Formula & Case & Method & Remark & Isotropic Ge-73 hyperfine coupling of the atom with the most spin (charge state 0) [MHz] \\
\hline
Ge dangling-bond center with three Ge-O back bonds near the interface of nitrided GeO$_2$ on (001)-oriented Ge & in the amorphous GeO$_2$, 5.1 Å away from interface 1 & hybrid DFT (HSE06) & one site in one model; this method missed its lab check & -604.0 \\